DFT results

When ordered PbSnSe₀.₅S₀.₅Te [#10] is calculated with GAM (remark: doubtful), the electron effective mass m* is 0.14 m0.
When CdSrAsI [#166] is calculated with TASK, the electron effective mass m* is 0.17 m0.
We ran HISS on Cu₃TlSeS [#12] and found that its electron effective mass m* is 0.37 m0.
We ran DFT-r2SCAN on ordered Ba₀.₅Ca₀.₅Mg₂SbBi [#8] (remark: doubtful) and found that its electron effective mass m* is 0.33 m0.
When ordered Mo₀.₂₅W₀.₇₅N₂ [#187] is calculated with r2SCAN+rVV10+SOC, the electron effective mass m* is 0.54 m0.
When VNIBr3 [P-1] is calculated with rVV10 (remark: doubtful), the electron effective mass m* is 3.84 m0.
When Al₃NP₂ [#115] is calculated with DFT-PBEsol, the electron effective mass m* is 0.18 m0.
We ran TASK on ordered Cd₀.₂₅Zn₀.₇₅Se₀.₇₅Te₀.₂₅ [#8] and found that its electron effective mass m* is 0.16 m0.
We ran DFT-PBEsol on CaBaPBr [#166] and found that its electron effective mass m* is 0.67 m0.
We ran DFT-PBEsol on Y2Se3 [C2/m] (remark: doubtful) and found that its electron effective mass m* is 0.35 m0.
We ran DFT-PBEsol on AlVO₄ (aluminium orthovanadate) [#216] and found that its electron effective mass m* is 3.29 m0.
We ran MN15-L on RuSrCs₂O₆ [#225] and found that its electron effective mass m* is 0.82 m0.